DFT results

[rev-vdW-DF2] the transition state for diffusion of N into the stepped Ir(211) surface, the most weakly bound atom of an adsorbed layer of 9.6 N atoms/nm² (7 per cell), with the others left on the surface, between its most stable site on the surface and that up to 2.15 Å deep: frequency ν of the softer of the two N vibrations perpendicular to the diffusion path, host held fixed = 563 cm^-1, upper transverse-mode frequency of nitrogen in the rigid-lattice approximation = 701 cm^-1
[r2SCAN+rVV10] bare Rh(111), band of the C-H stretch of CH bonded to two C and Rh (the lower in wavenumber of 2 such; one mode per cell) at the reacting site before the step C5H5* + H* → CpH (earlier: CpH dissociates at a bond to H), 1.0 nm² cell: mean bond distance of the stretching bonds = 1.089 Å, bond-projected interatomic force constant in Cartesian coordinates = 31.5 eV/Å²
[optB88-vdW on rev-vdW-DF2 geometries] hydroxylated rutile SnO2(110), with 4.7 terminal OH and 4.7 bridging OH per nm², ordered monolayer of the aminosilane C12H29NSi (O-H* + R-SiMe2(NMe2) → O-SiMe2R* + HNMe2, R = octyl), packing density 3.11 molecules/nm², 2 per supercell (remark: not checked against measurements; sensitive to the slab's thickness): average reaction energy per adsorbate (uncoated surface and gas as reference, negative = favourable) = -1.00 eV
[r2SCAN+rVV10] bare monoclinic ZrO2(-111), band of the symmetric C-H stretch of CH3 bonded to Si (3 modes per cell) at the reacting site after the step SiMe3(NMe2) → SiMe3* + NMe2*, 1.3 nm² cell (remark: such values missed their lab check in r2SCAN+rVV10; the product may have lower forms): intensity-weighted centroid of the harmonic frequencies = 3003 cm^-1, anharmonic vibrational frequency in the Morse approximation = 2875 cm^-1, harmonic wavenumber with deuterium substituted for hydrogen = 2158 cm^-1